Compound	Case	Theory	Remark	Result
gas-phase dissociative ionization e⁻ + (CF3)2C=CH2 → CF3CCH2 + CF3⁺ + 2 e⁻	parent molecule: hexafluoroisobutene	PBE0-D3(BJ)//ωB97X-D3(BJ)	-	thermochemical threshold E_th(0 K) 13.41 eV
interstitial S at the asymmetric 70° grain boundary (10 -6 -4 1)/(8 -6 -2 -9) in hcp Ru	site ranked 40 of 76 from the most stable by a learned potential, 0.99 solute atoms per nm²	PBEsol	not checked against measurements	E_seg relative to the most stable site in bulk Ru (negative if bound) -0.92 eV